Computed values

(0001) surface of β-Si₃N₄ with NH₂ and NH coverages of 6.0 and 6.0 nm⁻², N atom (in C6H18HfN3; bonded to 2 C and Hf; accepting an H bond from N; one of 3 alike) of the adsorbed product of the step N-H* + HfCp(NMe2)3 → N-Hf(NMe2)3* + CpH, coverage 0.67 per nm²
functional: r²SCAN ΔSCF on r²SCAN+rVV10 geometries
remark: its lab check passed, but had no case like this; the product may have lower forms
N 1s XPS peak position on a binding-energy scale zeroed at the adsorbate-free surface's vacuum level and calibrated with one measured line: 401.34 eV
N 1s core-level shift with respect to the substrate line: 0.92 eV
N 1s initial-state shift vs. the substrate line: 0.57 eV
relaxation contribution to the N 1s chemical shift with respect to the substrate peak: 0.35 eV

amorphous SiO₂ bearing 4.1 silicon-bound CH₃ groups per square nanometer, N atom (in a molecule with no bond to the surface; bonded to 2 C and Hf; one of 4 alike) of intact adsorbed Hf(NEtMe)4, coverage 0.69 per nm²
functional: r²SCAN ΔSCF on r²SCAN+rVV10 geometries
remark: its lab check passed, but had no case like this; one small patch, and a learned potential made the glass
N 1s XPS peak position on a binding-energy scale zeroed at the adsorbate-free surface's vacuum level and calibrated with one measured line: 402.09 eV